{"formula": "6-atom Ta nanocluster on adsorbate-free beta-Si3N4(0001)", "case": "lowest-energy flat-lying configuration", "xc": "r2SCAN+rVV10", "remark": "the surface is metastable, as it has a lower form; the flat form isn't level", "shortest Ta-Ta distance within the cluster [Å]": 2.53, "shortest distance to a surface N atom [Å]": 1.91, "net Bader charge on the cluster [e]": 4.68, "net Hirshfeld spin moment on the cluster [μB]": 3.7, "adhesion energy against the free cluster frozen in this shape (positive if bound) [eV]": 26.93}
{"formula": "Ta4 cluster on Pt(111)", "case": "most stable structure that is 3D or stands on the surface", "xc": "r2SCAN+rVV10", "shortest Ta-Ta distance within the cluster [Å]": 2.60, "shortest distance to a surface Pt atom [Å]": 2.49, "net Bader charge on the cluster [e]": 3.16, "net Hirshfeld spin moment on the cluster [μB]": 1.7, "adhesion energy against the free cluster frozen in this shape (positive if bound) [eV]": 16.16}
{"formula": "a 3-atom Ta cluster on monolayer MoTe2", "case": "lowest flat-lying form", "xc": "r2SCAN+rVV10", "remark": "the program warned about an electronic state", "shortest Ta-Ta distance within the cluster [Å]": 2.56, "shortest distance to a surface Te atom [Å]": 2.65, "net Bader charge on the cluster [e]": 1.54, "net Hirshfeld spin moment on the cluster [μB]": 0.9, "adhesion energy against the free cluster frozen in this shape (positive if bound) [eV]": 4.43}
{"formula": "Ta_6 cluster on the clean ZrN(100) surface", "case": "lowest-energy flat-lying configuration", "xc": "r2SCAN+rVV10", "shortest Ta-Ta distance within the cluster [Å]": 2.61, "shortest distance to a surface N atom [Å]": 2.04, "net Bader charge on the cluster [e]": 0.32, "net Hirshfeld spin moment on the cluster [μB]": 3.0, "adhesion energy against the free cluster frozen in this shape (positive if bound) [eV]": 21.45}
{"formula": "adsorbed Ta 2-mer on O-modified W(110) (2×1 adlayer, θ = 1/2, threefold-coordinated sites)", "case": "lowest energy found, reactions with the surface allowed", "xc": "r2SCAN+rVV10", "remark": "it reacts with the surface, and a lower structure may well be missing", "shortest Ta-Ta distance within the cluster [Å]": 2.81, "shortest distance to a surface O atom [Å]": 1.87, "net Bader charge on the cluster [e]": 2.63, "net Hirshfeld spin moment on the cluster [μB]": 0.0, "adhesion energy against the free cluster frozen in this shape (positive if bound) [eV]": 13.71}